Simulation summary

the gas-phase reaction SiF3(NMe2) → SiHF3 + MeN=CH2 / ωB97M-V//PBE0-D3(BJ) (remark: not checked against measurements) / ΔH$_{rxn}$ at 298 K: 170.6 kJ mol⁻¹ / reaction Gibbs free energy at 298 K and 1 bar: 123 kJ mol⁻¹ / reaction Gibbs free energy at 500 K and 1 bar: 90 kJ mol⁻¹ / reaction Gibbs free energy at 700 K and 1 bar: 57 kJ mol⁻¹
gas-phase abstraction reaction of MoCl$_4$ with SiH$_3$ to give MoCl$_3$ and SiH$_3$Cl / PBE0-D3(BJ)//ωB97X-D3(BJ) (remark: the same calculation in ωB97M-V missed its lab check on transition metals' reaction enthalpies) / Δ$_r$H(298 K): -112.5 kJ mol⁻¹
gas-phase reaction SiI2(CH3)2 → SiI2CH3 + CH3 / ωB97M(2)//PBE0-D3(BJ) (remark: not checked against measurements) / Δ$_r$H(298 K): 377.3 kJ mol⁻¹
gas-phase reaction GeCl3(NEtMe) → GeHCl3 + MeN=CHMe / ωB97M-V//PBE0-D3(BJ) (remark: not checked against measurements) / ΔH$_{rxn}$ at 298 K: 98.1 kJ mol⁻¹ / reaction Gibbs free energy at 298 K and 1 bar: 49 kJ mol⁻¹ / reaction Gibbs free energy at 500 K and 1 bar: 13 kJ mol⁻¹ / reaction Gibbs free energy at 700 K and 1 bar: -23 kJ mol⁻¹
the gas-phase ligand exchange Rh(acac)(cod) + AlH3 → RhH(cod) + AlH2(acac), acac: acetylacetonate, cod: 1,5-cyclooctadiene / ωB97M-V//ωB97X-D3(BJ) (remark: not checked against measurements) / Δ$_r$H(298 K): -77.7 kJ mol⁻¹ / Δ$_r$G(100 °C, 1 bar): -91.6 kJ mol⁻¹ / Δ$_r$G(200 °C, 1 bar): -95.8 kJ mol⁻¹ / Δ$_r$G(300 °C, 1 bar): -100.2 kJ mol⁻¹ / Δ$_r$G(400 °C, 1 bar): -104.6 kJ mol⁻¹
vapor-phase ligand metathesis of Rh(CH$_2$CHCH$_2$)$_3$ with Al(CH$_3$)$_2$Cl giving Rh(CH$_2$CHCH$_2$)$_2$Cl and Al(CH$_2$CHCH$_2$)(CH$_3$)$_2$ / r²SCAN-D4//ωB97X-D3(BJ) (remark: not checked against measurements) / Δ$_r$H(298 K): 108.7 kJ mol⁻¹
the gas-phase ligand exchange MoO2F2 + AlH3 → MoH(O)2F + AlH2F / PBE0-D3(BJ)//ωB97X-D3(BJ) (remark: not checked against measurements) / Δ$_r$H(298 K): -57.9 kJ mol⁻¹
gas-phase reaction TeH(iBu) → Te + isobutane / CCSD(T)//PBE0-D3(BJ) (remark: not checked against measurements; spin-orbit coupling is treated only roughly) / ΔH$_{rxn}$ at 298 K: 70.4 kJ mol⁻¹
the gas-phase reaction TeH(nPr) → TeH2 + propene / ωB97M-V//PBE0-D3(BJ) in PySCF (remark: not checked against measurements) / ΔH$_{rxn}$ at 298 K: 81.8 kJ mol⁻¹
gas-phase reaction Al(dmap)(CH3)2 → Al(dmap)(CH3) + CH3, dmap: 1-dimethylamino-2-propoxide / r²SCAN-D4//PBE0-D3(BJ) (remark: not checked against measurements) / Δ$_r$H(298 K): 335.6 kJ mol⁻¹
gas-phase reaction Ru(C2H5)Cp(CO)2 + Si(OH)4 → Ru(OSi(OH)3)(C2H5)(CO)2 + CpH, second reactant: a molecular model of a silanol, in a model with no Si-H; surface modeled: silica / r²SCAN-D4//ωB97X-D3(BJ) (ωB97X-V for some structures) (remark: not checked against measurements; the new group bends back onto the metal, which a surface may not allow) / Δ$_r$H(298 K): 108.0 kJ mol⁻¹
gas-phase formation of Nb(CH$_3$O)F$_4$ and HF from NbF$_5$ and CH$_3$OH by protonolysis / PBE0-D3(BJ)//ωB97X-D3(BJ) (remark: the same calculation in ωB97M-V missed its lab check on transition metals' reaction enthalpies) / Δ$_r$H(298 K): 2.0 kJ mol⁻¹